When the etch step (*N)SiF3 + Cl2(g) → *NCl + SiClF3(g) (Cl2 breaking the last Si-N back bond; once the site has reacted with 2 HF; the site also has a dative bond) on β-Si3N4(0001) with 6.0 NH2 and 6.0 NH per nm² (1.50 nm² cell) is calculated with HSE06-D3(BJ)//r2SCAN+rVV10 (remark: r2SCAN+rVV10 missed its lab check on barriers; a higher saddle may lie on the way; a lower path may exist; other bonds change too; the by-product is still bonded; the reference surface relaxed to a lower form), the reverse activation barrier with respect to the adsorbed final state is 1.59 eV.
When a substitutional Pt dopant paired with a substitutional S dopant (PtSi–SSi) in diamond cubic Si (charge +1, spin 1/2, about C1 symmetry, nucleus: Pt with 3 Si at 2.33 to 2.35 Å and 1 S at 2.45 Å, part of the defect and with the most spin) is calculated with HSE06 hybrid DFT, the Voronoi spin population of the atom is 0.246 electrons, the atomic s spin population ρ_s (PAW sphere) is -0.001 electrons, the p-projected spin magnetization within the atom's PAW sphere is 0.028 electrons and the d-projected spin magnetization within the atom's PAW sphere is 0.072 electrons.
We ran ωB97M-V//ωB97X-D3(BJ) on the gas-phase formation of MoO₂(CH₃S)Br and HBr from MoO₂Br₂ and CH₃SH by protonolysis (remark: this method missed its lab check on activation energies) and found that its enthalpy barrier at 298 K with respect to the free reactants on the singlet potential energy surface is 61.3 kJ/mol.
When an O atom (bonded to 1 Ga and 3 Zn; 2.73 Å from the defect) at interstitial H (charge -1; as H on metal; nearest metals Zn at 1.7 Å, Zn at 1.7 Å, Ga at 3.1 Å, Ga at 3.2 Å and Ga at 3.4 Å) in amorphous gallium-zinc oxide (1:1 Ga:Zn) is calculated with HSE06 on r2SCAN geometries (remark: such values missed their lab check; a learned potential made the glass; usually not the lowest form at this charge; the sign means little, as η is near 1), the ¹⁷O C_Q is -2.13 MHz.
When an In atom (bonded to 6 O at 2.04 to 2.41 Å) in amorphous In2O3 (defect-free, quenched sample 5) is calculated with LAK on r2SCAN geometries (remark: such values missed their lab check, which had only other elements; a learned potential made the glass), the ¹¹⁵In nuclear quadrupole coupling constant (C_Q) is -261 MHz.
We ran rev-vdW-DF2 on the reaction Rh(C2H4)2(Cp)* → Rh(cyclo[CCHCHCHCH])(C2H4)2* + H* on Rh(211) precovered with 7.3 CO per nm² (1.78 nm² cell) and found that its d_TS(C-H), breaking bond is 1.64 Å, its rigid-slab imaginary frequency at the first-order saddle point, given as a positive number is 722 1/cm, its Bader charge on the adsorbate in the transition state (net) is 0.14 e and its ΔZPE‡ (forward) is -0.18 eV.
When an O atom (bonded to 2 In and 2 Zn at 1.93 to 2.21 Å) in a-InGaZnO (In:Ga:Zn = 5:1:6) (melt-quench model no. 5, without defects) is calculated with r2SCAN with semicore states (remark: such values missed their lab check; a learned potential made the glass), the ¹⁷O C_Q is 1.39 MHz.
When an Al-on-Zr substitution paired with a F-on-O substitution (AlZr–FO) in ordered Hf₀.₅Zr₀.₅O₂ (Pc) (ordered alloy, lowest-energy configuration for each charge state) is calculated with DD-r2SCAN (remark: not checked against measurements), the relaxation volume ΔV_rel of the -1 charge state, Fermi energy at the valence band edge is 0.0 Å³ and the trace of the relaxation volume tensor for q = -1, E_F at the CBM is -2.2 Å³.
We ran r2SCAN on r2SCAN+rVV10 geometries on the reaction Si-O + NH3 → Si-NH2 + H-O of one molecule with one Si-O bond in Y₂Si₂O₇ in non-crystalline form (3 typical bonds, averaged) (remark: the same calculation in r2SCAN+rVV10 missed its lab check on reaction energies; a learned potential made the glass; the search is unsure in glasses with a metal; at some sites it includes a lasting rearrangement of the glass) and found that its net reaction energy E_rxn (reference: molecule in vacuum and empty glass matrix, negative values favorable) is 1.59 eV.
When O interstitial near the amorphous Al₂O₃/amorphous InGaZnO₄ interface (depth of 4.4 Å in amorphous InGaZnO₄ from interface 1, 2 O neighbor(s) in charge state +2, 2 Ga and 1 Zn neighbor(s) in charge state -2) is calculated with TASK (remark: one site in one model; the defect moves or rebonds away from this site; not converged with the cell's size; its depth differs with its charge; the same calculation in HSE06 missed its lab check), the effective correlation energy U_eff at charge state 0 is 0.93 eV.
When a single interstitial Zr atom in a-HfO₂ (charge state +1, E_F at midgap, averaged over the lowest-energy site of each cell) is calculated with r2SCAN meta-GGA (remark: not checked against measurements; a learned potential made the glass; charge or spin leaves the guest in some cells), the solution energy relative to bulk Zr is -0.59 eV and the solution energy with a gas-phase Zr atom as reference is -6.26 eV.
When wurtzite GaN with Mg on 16.7% of the cation sites and Hf on 16.7% of the cation sites ((0001) film at 0% biaxial strain, one quasi-random Ga32Mg8Hf8N48 cell, single domain) is calculated with r2SCAN meta-GGA (remark: the same calculation in r2SCAN+rVV10 missed its lab check), the d33,f along the film normal is 6.11 pm/V.
When one Cl atom on suspended single-layer hexagonal BN containing a one-ring (six-atom) vacancy with 6 edge atoms each passivated by a single H is calculated with r2SCAN+rVV10 (remark: r2SCAN+rVV10 missed the one such barrier measured), the activation barrier for migration from the landing site through the 2D layer is 0.73 eV, the E(TS) − E(sheet) − E(free atom) for passage through the sheet is -0.03 eV, the energy of the penetration transition state referenced to ½ Cl₂ is 1.26 eV and the TS energy for passing through the layer relative to the pristine-layer adatom is 0.61 eV.
When the band of the Hf-Cl stretch of Cl bonded to Hf (mixed with the motion of the slab's own bonds; one mode per cell) at the reacting site before the step O-HfCl3* + H2O → O-HfCl2(OH)* + HCl (earlier: HfCl4 binds at O-H and loses Cl as HCl) on amorphous InGaZnO4 with 6.9 OH per nm² (1.2 nm² cell) is calculated with rev-vdW-DF2 (remark: such values missed their lab check in r2SCAN+rVV10; one small patch, and a learned potential made the glass; other bonds also changed, which the equation doesn't show; less sure, as it couples to atoms that were held), the harmonic frequency is 382 1/cm.
When a P-on-O substitution (PO) in wurtzite ZnO (total magnetization (μB): 1 for q = 0, 0 for q = -1) is calculated with HISS, the mass-weighted atomic displacement between the relaxed 0 and -1 charge states is 2.31 amu^½ Å and the largest shift in atomic position between the relaxed 0 and -1 charge states is 0.16 Å.
We ran HISS on a C vacancy near the interface of nitrided SiO₂ on the polar faces of 4H-SiC (3.2 Å into the 4H-SiC from interface 2, the C face, (000-1), of 4H-SiC against nitrided SiO2, at a site bonded to 4 Si) (remark: one site in one model; includes a wider rearrangement of the stack; the carrier is trapped on other atoms nearby; involves a charge that breaks a bond of the interface's own; not converged with the cell's size; the same calculation in HSE06 missed its lab check) and found that its trap energy E_T − E_V for the +2/+1 transition, with E_V of 4H-SiC is 1.34 eV.
When an In atom (bonded to 5 O and 1 H; to 6 O without the defect; 2.10 Å from the defect) at an O vacancy holding two H (charge +2; as one H on metal and a hydroxyl; the missing O was bonded to 1 In and 3 Zn; nearest metals Zn at 1.9 Å, Zn at 2.0 Å, In at 2.2 Å, Zn at 2.2 Å and Zn at 2.8 Å) in amorphous indium-zinc oxide (1:2 In:Zn) is calculated with HSE06 on r2SCAN geometries (remark: such values missed their lab check, which had only other elements; a learned potential made the glass), the ¹¹⁵In nuclear quadrupole coupling constant (C_Q) is 140 MHz.
When an In atom (neighbours O at 2.07, 2.09, 2.14, 2.15 and 2.46 Å; nearest metal In at 3.27 Å; 4.1 Å from the defect) at an O vacancy with one H 3.0 Å away (charge 0; as H on metal; the missing O was bonded to 2 Ga and 1 Zn; the metals nearest to the vacant site are Zn at 2.1 Å, In at 2.1 Å, In at 2.5 Å, Ga at 3.2 Å and Ga at 3.6 Å) in a-InGaZnO (In:Ga:Zn = 2:3:1) is calculated with r2SCAN meta-GGA (remark: a learned potential made the glass; this form is never the stable one in HSE06), the s contribution to the local spin moment in the PAW sphere is 0.003 electrons, the p-projected spin density integrated over the atomic PAW sphere is 0.000 electrons and the local d spin magnetization in the PAW sphere is 0.000 electrons.
When the reaction H2(g) + Cl* → H* + HCl(g) (exchange with a surface group; the molecule's H atom bonds to the surface group's Cl atom, and the rest of the molecule stays on the surface) at a surface In atom on otherwise clean InAs(110) surface (H on an adjacent As, 1.57 nm² surface cell) is calculated with RPBE//r2SCAN+rVV10 (remark: not checked against measurements), the adsorption energy prior to reaction, negative for binding is 0.03 eV, the reaction energy after desorption of the gaseous product, relative to the separated reactants is 1.05 eV, the product-complex energy relative to the separated reactants (products adsorbed, not yet desorbed) is 0.99 eV and the E_des of the gaseous product is 0.06 eV.
We ran r2SCAN on r2SCAN+rVV10 geometries on a surface Co atom (bonded to 9 Co, and to 2 O of the adsorbate; 0.3 Å above the adsorbate-free surface's top heavy atom) beside the adsorbed product of the step O2 → O* + O* (O2 dissociates at its O-O bond) on bare Co(0001) surface (adsorption density 1.19 nm⁻²) (remark: the product may have lower forms) and found that its ground-state Bader charge of Co is 0.50 e, its final-state Bader charge of Co, including the core-hole charge is 0.31 e, its ground-state local spin moment of Co is 1.96 Bohr magnetons and its Co local magnetic moment (spin part, with core hole) is 0.59 Bohr magnetons.
When an O atom (bonded to 2 In and 1 Ga; 3.13 Å from the defect) at an O vacancy holding one H (charge +1; as H on metal; the missing O was bonded to 2 In and 1 Ga; nearest metals In at 1.9 Å, In at 2.1 Å, Ga at 2.7 Å, Ga at 3.1 Å and Ga at 3.4 Å) in a-InGaZnO (In:Ga:Zn = 3:2:1) is calculated with r2SCAN meta-GGA (remark: such values missed their lab check; a learned potential made the glass), the ¹⁷O C_Q is 3.69 MHz and the electric-field-gradient (EFG) asymmetry η is 0.52.
We ran ωB97M-V//r2SCAN+rVV10 on the ligand transfer F* + SiHCl(CH3)2 → Cl* + SiHF(CH3)2, which hands Cl to a top Pb atom (originally bonded to 7 F) on β-PbF₂ (111) surface (in-plane supercell area: 1.35 nm2) (remark: not checked against measurements) and found that its pre-reaction adsorption energy, negative for a bound state is -0.50 eV.
When a Sc-on-Mg substitution (ScMg) in ordered Mg₀.₂₅Zn₀.₇₅Se (P4̄3m) (ordered alloy, elemental reference states for all atomic chemical potentials) is calculated with HSE06 hybrid DFT (remark: a hybrid suits this metal reservoir poorly; not checked against measurements), the formation energy with the Fermi level at midgap is -0.82 eV, the lowest-formation-energy charge state at midgap is 1 e and the defect formation energy ΔH_D,q (q = +1, E_F = E_V) is -2.14 eV.
We ran r2SCAN on HSE06 geometries on a N-on-O substitution paired with F in an interstitial position (N_O–Fᵢ) in monoclinic ZrO₂ (P2₁/c) (charge -1, spin 1/2, on the O site with 3 Zr at a mean 2.09 Å, about C1 symmetry, nucleus: Zr with 7 O at 2.05 to 2.29 Å, 4.4 Å from the atom with the most spin) (remark: this charge is never the stable one; the isotropic part is numerically unsure by about 3 MHz; the isotropic part lacks core polarization; in a test radical the isotropic part was over 25% off the all-electron value) and found that its ⁹¹Zr Fermi contact term A_iso is -5.41 MHz.